First-principles data

At the ωB97M-V//r2SCAN+rVV10 level, diethylzinc adsorbed on a full inhibitor layer of aniline (bound by aniline + OH* → C6H6N* + H2O; 4.5 per nm²) on a-Al2O3 with an OH site density of 7.2 sites/nm² (1.11 nm² supercell) (remark: not checked against measurements; one patch of a glass that a learned potential made; the slab has a lower form) shows an E_ads of the molecule (negative = bound) of -0.54 eV.
According to rev-vdW-DF2//r2SCAN+rVV10, H2O adsorbed on a full inhibitor layer of butanoic acid (bound by nPrCOOH → C4H7O* + O* + ½ H2; 4.0 per nm²) on bare W(110) slab (1.48 nm² supercell) (remark: r2SCAN+rVV10 missed its lab check on layers' densities and losses) has an E_ads of the molecule (negative = bound) of -0.39 eV.
At the rev-vdW-DF2//r2SCAN+rVV10 level, tricarbonyl(trimethylenemethane)ruthenium adsorbed on a full inhibitor layer of butyltrihydroxysilane (bound by Si(nBu)(OH)3 → SiC4H11O3* + ½ H2; 5.4 per nm²), less one molecule per cell, on bare Cu(111) slab (1.48 nm² supercell) (remark: not checked against measurements; the reference layer relaxed to a lower form) shows an E_ads of the molecule (negative = bound) of -0.33 eV.
At the RPBE//r2SCAN+rVV10 level, H2O adsorbed on a full inhibitor layer of trimethoxy(propyl)silane (bound by Si(nPr)(OMe)3 + H* → SiC5H13O2* + CH4O; 1.8 per nm²) on O-terminated TiN(111) with 1 ML O on the sites of the next N layer and H on 1/3 of the O atoms (1.62 nm² supercell) (remark: r2SCAN+rVV10 missed its lab check on layers' densities and losses) shows an E_ads of the molecule (negative = bound) of -0.26 eV.
According to optB88-vdW//r2SCAN+rVV10, H2 adsorbed on a full inhibitor layer of aniline (bound by aniline → C6H6N* + H*; 1.4 per nm²) on dried amorphous SiO2, with strained, exposed Si and 1.4 free OH per nm² (1.45 nm² cell) (remark: r2SCAN+rVV10 missed its lab check on layers' densities and losses; one patch of a glass that a learned potential made; the slab has a lower form) has an E_ads of the molecule (negative = bound) of -0.10 eV.
According to HSE06-D3(BJ)//r2SCAN+rVV10, H2 adsorbed on amorphous WO3 with 4.1 OH per nm² (a model of tungsten's native oxide), carrying the product of O-H* + Ru(cymene)(chd) → O-Ru(chd)(cymene·H)* (1.46 nm² supercell) (remark: not checked against measurements; one patch of a glass that a learned potential made) has an E_ads of the molecule (negative = bound) of -0.09 eV.
According to rev-vdW-DF2//r2SCAN+rVV10, tetrakis(dimethylamido)hafnium adsorbed on a full inhibitor layer of octylphosphonic acid (bound by OctPO3H2 + OH* → PC8H17O3* + H* + H2O; 5.0 per nm²), less one molecule per cell, on a-HfO2 with an OH site density of 6.7 sites/nm² (1.19 nm² supercell) (remark: not checked against measurements; one patch of a glass that a learned potential made; the reference layer relaxed to a lower form) has an E_ads of the molecule (negative = bound) of -0.67 eV.
At the optB88-vdW//r2SCAN+rVV10 level, dimethylbis(methylcyclopentadienyl)hafnium adsorbed on a full inhibitor layer of aniline (bound by aniline → C6H6N* + ½ H2; 1.9 per nm²) on bare Ru(0001) slab (1.57 nm² supercell) (remark: not checked against measurements) shows an E_ads of the molecule (negative = bound) of -1.12 eV.
At the ωB97M-V//r2SCAN+rVV10 level, bis(ethylcyclopentadienyl)ruthenium adsorbed on a full inhibitor layer of octylphosphonic acid (bound by OctPO3H2 + NH2* → PC8H18O3* + NH3; 4.3 per nm²), less one molecule per cell, on amorphous Si3N4 with 4.3 NH2 and 4.3 NH per nm² (1.16 nm² cell) (remark: not checked against measurements; one patch of a glass that a learned potential made; the reference layer relaxed to a lower form; the slab has a lower form) shows an E_ads of the molecule (negative = bound) of -0.73 eV.
According to HSE06-D3(BJ)//r2SCAN+rVV10, H2 adsorbed on Si(100)-(2×1), with one H on each dimer atom, carrying the product of Si-H* + Ru(dmpd)2 → Si-Ru(dmpd)* + Hdmpd (with further changes of bonds) (1.18 nm² cell) (remark: not checked against measurements; includes a rearrangement of the surface; the precursor's own reaction is doubtful) has an E_ads of the molecule (negative = bound) of -0.19 eV.
According to optB88-vdW//r2SCAN+rVV10, tetrakis(dimethylamido)hafnium adsorbed on hydroxylated hexagonal La2O3(0001) slab with a surface OH concentration of 10.0 nm⁻² (1.20 nm² supercell) (remark: not checked against measurements; includes a rearrangement of the surface; the slab has a lower form; the surface has many forms, and lower ones may exist) has an E_ads of the molecule (negative = bound) of -1.82 eV.
According to optB88-vdW//r2SCAN+rVV10, MoCl5 adsorbed on 1 ML H(fcc)/Co(0001) (0.84 nm² supercell) (remark: not checked against measurements; a structure isn't fully relaxed; the adsorbed molecule has a nearly broken bond) has an E_ads of the molecule (negative = bound) of -0.46 eV.
According to r2SCAN+rVV10, bis(ethylbenzene)molybdenum adsorbed on model of the native oxide film on cobalt, wurtzite CoO(0001) with bridging OH at a surface density of 5.7 nm⁻² (1.40 nm² supercell) (remark: not checked against measurements) has an E_ads of the molecule (negative = bound) of -1.12 eV.
According to r2SCAN+rVV10, MoO2Cl2 adsorbed on a full inhibitor layer of octylphosphonic acid (bound by OctPO3H2 → PC8H18O3* + ½ H2; 5.9 per nm²), less one molecule per cell, on bare Mo(110) slab (1.54 nm² supercell) (remark: not checked against measurements; it binds more strongly between the inhibitors; the reference layer relaxed to a lower form) has an E_ads of the molecule (negative = bound) of -0.87 eV.